DFT results

Within DFT-PBEsol, ScZr2Al in P4/mmm is found to have a C13 of 71.03 GPa, a C33 of 121.3 GPa, a C44 of 57.97 GPa, a ν_H of 0.307, a polycrystalline longitudinal elastic wave velocity v_l of 5.278 km/s and a transverse elastic wave velocity in the polycrystal of 2.787 km/s.
SnBi4S7 in P-3m1 (-2.4% uniaxial strain along [11-20]) was studied in DFT (LDA), where its average volume per atom equals 24.0 Å³/atom.